crystal; symmetry; system; theory; remark; formation energy per atom [eV atom⁻¹]
monoclinic In₂Ga₂GeO₈; C2/m; -; r2SCAN meta-GGA; -; -1.93
tetragonal TaRu₂Al₅; I4/mmm; -; MACE-MPA-0 (machine-learned potential); -; -0.44
orthorhombic SnTe₃; Cmcm; -; HSE06 hybrid DFT; doubtful: it includes the strain energy of another functional's geometry; -0.04
Au2Cu4Sn3; C2/m; -; GGA-PBEsol; -; -0.04
tetragonal Ca₃PClBr₂; P4/mmm; -; HSE06 hybrid DFT; -; -2.01
monoclinic RuPd₅; C2/m; -; HSE06 hybrid DFT; doubtful: it includes the strain energy of another functional's geometry; 0.11
cubic MgCu₄In; F4̄3m; -; GGA-PBEsol; -; -0.12
monoclinic Sn₂Ge₂SeTe₃; Cm; -; PET-MAD-S 1.6 (machine-learned potential); -; -0.18
BaAg2Pd; Cmcm; -; GGA-PBEsol; -; -0.26
rhombohedral LaAlRu₂O₆; R3; -; GGA-PBEsol; -; -1.95
Nb12As3P; Fm-3; -; PET-MAD-S 1.6 (machine-learned potential); -; -0.46
monoclinic MoAsP; P2/c; -; r2SCAN meta-GGA; -; -0.38
CsHgAlCl6; P312; -; GGA-PBEsol; -; -1.39
rhombohedral VHfTaS₆; R3̄; R3̄ atomic arrangement with 100% mixed pairs; GAM; doubtful: it includes the strain energy of another functional's geometry; -0.69
tetragonal Mo₈Ir; I4/mmm; -; GGA-PBEsol; -; 0.06
rhombohedral Ga₃Al₅P₇As; R3m; -; GGA-PBEsol; -; -0.49